ordered In0.2Al0.8As0.4Sb0.6 in Cm by optB88-vdW (remark: doubtful) -> hole effective mass (harmonic mean over directions) 0.177 m0
Cs3GaF6 (cesium gallium fluoride) in R-3 by DFT (LDA) (remark: doubtful) -> hole effective mass (harmonic mean over directions) 6.479 m0
GaS in C2/m, sheet, 3 layers by DFT (LDA) -> hole effective mass (harmonic mean over directions) 1.574 m0
SrAu2SnS4 (strontium gold tin sulfide) in I222 by DFT-r2SCAN -> hole effective mass (harmonic mean over directions) 0.674 m0
Mg2SeIBr in C2/m by PBEsol+D3(BJ) (remark: doubtful) -> hole effective mass (harmonic mean over directions) 0.526 m0
Zn4Se3Te in I-42m by DFT-PBEsol -> hole effective mass (harmonic mean over directions) 0.208 m0, VRH shear modulus G 27.56 GPa, aggregate Young's modulus Y (VRH) 71.97 GPa, elastic stiffness c11 84.89 GPa, elastic stiffness c12 50.09 GPa, elastic stiffness c13 50.19 GPa
BaSn5Te6 in C2/m by DFT-r2SCAN -> hole effective mass (harmonic mean over directions) 0.105 m0
AgBi3O4Br2 in Amm2 by vdW-DF2 (remark: doubtful) -> hole effective mass (harmonic mean over directions) 3.637 m0
Cd3SnAt8 in Pm by rVV10 -> hole effective mass (harmonic mean over directions) 1.048 m0, VRH shear modulus G 7.81 GPa, aggregate Young's modulus Y (VRH) 20.68 GPa, maximum phonon frequency at Γ (simulation cell) 130.8 1/cm, ΔE_mix vs. R-3m CdAt2 and R-3m SnAt2 4.664 meV atom⁻¹, ν_VRH 0.324
AlSiO3 in P-31m by DFT-PBEsol -> hole effective mass (harmonic mean over directions) 0.819 m0, VRH shear modulus G 89.38 GPa, aggregate Young's modulus Y (VRH) 225.6 GPa, elastic stiffness c11 359.9 GPa, elastic stiffness c12 95.93 GPa, elastic stiffness c13 74.61 GPa
Pb2HgS2I2 in C2/m by DFT-r2SCAN -> hole effective mass (harmonic mean over directions) 3.443 m0
Tl2ZnSnSe4 (thallium zinc tin selenide) in I-42m by DFT-r2SCAN -> hole effective mass (harmonic mean over directions) 0.578 m0
K2CdGeSeS3 in Cm by DFT-HSE06 (remark: doubtful) -> hole effective mass (harmonic mean over directions) 0.876 m0
LiAuH2 (lithium gold hydride) in R-3m by DFT-r2SCAN -> hole effective mass (harmonic mean over directions) 0.139 m0
MgAg2I4 (magnesium silver iodide) in I-42m by PBEsol+D3(BJ) -> hole effective mass (harmonic mean over directions) 0.529 m0, VRH shear modulus G 4.84 GPa, aggregate Young's modulus Y (VRH) 13.63 GPa, elastic stiffness c11 30.94 GPa, elastic stiffness c12 21.19 GPa, elastic stiffness c13 23.68 GPa
AlInGa6Te6S2 in Cm by rev-vdW-DF2 -> hole effective mass (harmonic mean over directions) 0.249 m0, ΔE_mix vs. P3m1 InGa3Te3S and P3m1 AlGa3Te3S -8.102 meV atom⁻¹